First-principles data

At the MACE-MPA-0 (machine-learned potential) level, hafnium germanate (No. 12) shows a formation energy per atom of -2.69 eV atom⁻¹.
At the PET-MAD-S 1.6 (machine-learned potential) level, Ag$_2$CuSn (No. 11) shows a formation energy per atom of 0.07 eV atom⁻¹.
According to GGA-PBE, HfZr4N5 (R-3m) has a formation energy per atom of -1.76 eV atom⁻¹.
At the r²SCAN level, TaWS$_4$ (No. 164) (remark: doubtful: it includes the strain energy of another functional's geometry) shows a formation energy per atom of -1.06 eV atom⁻¹.
According to GGA-PBE, InAl$_4$Sb$_5$ (No. 44) has a formation energy per atom of -0.15 eV atom⁻¹.
According to MACE-MPA-0 (machine-learned potential), Pb2CO3Br2 (P4/mbm) has a formation energy per atom of -1.40 eV atom⁻¹.
At the r²SCAN level, InGa$_3$As$_4$ (No. 38) shows a formation energy per atom of -0.42 eV atom⁻¹.
According to LDA, Fe6CoNiB8 (C2) (remark: doubtful: it includes the strain energy of another functional's geometry) has a formation energy per atom of -0.42 eV atom⁻¹.